Formula	Symmetry	Functional	Formation energy [eV per atom]	lab value
CsScPb	P4/nmm	r2SCAN	-0.41	-
(NH₄)₂PdCl₆	Fm3̄m	HSE06+D3	-0.68	formation enthalpy = -244.2 kcal/mol, or -0.6229 eV/atom
Hf₃Zr₃NiTe₂	P6̄2m	r2SCAN	-0.64	-
PbICl	C2/m	r²SCAN+rVV10	-1.07	-
In₅Sn₃Ta₄S₈	P3m1	r²SCAN+rVV10	-0.78	-
Mo₂P	Pmmn	r2SCAN	-0.30	-
Li₂CaMgCl₆	C2/m	r2SCAN	-2.29	-
Mg₃Ti₃C₂O₄	P3̄m1	PBEsol	-2.16	-
CaIrB	P-6m2	r2SCAN	-0.61	-
AgLa₂O₄	I4/mmm	r2SCAN	-2.73	-
RbCaSb	P4/nmm	r2SCAN	-1.00	-
Hf₂IrH₂	I4/mmm	r2SCAN	-0.72	-
Be₂AlTe₂Cl₃	C2	r²SCAN+rVV10	-1.09	-
KZn₄P₃	R3̄m	r²SCAN+rVV10	-0.40	-
SrPt₃Sb	P4mm	PBE	-0.63	-
MgInF₃	Pm3̄m	r2SCAN	-2.96	-